tetragonal β-Bi2O3 was studied in r²SCAN with the gap of HSE06, with independent particles, where its maximum principal index of refraction at λ = 633 nm equals 2.47.
Within r²SCAN with the gap of HSE06, with independent particles, ilmenite TiSnO3 is found to have a maximum principal index of refraction at λ = 633 nm of 2.39.
Within r²SCAN with the gap of HSE06, with independent particles, CaAgTeF in P4/nmm is found to have a maximum principal index of refraction at λ = 633 nm of 2.76.